DFT results

Calculations on the (010) surface of BaCuSbSe3 (P21/m) (4.1 Å film) with HSE06 yield a theoretical electronic band gap of 2.31 eV.
With r2SCAN, we obtain for KCdFCl2 (No. 11) an electron band mass of 0.51 mₑ.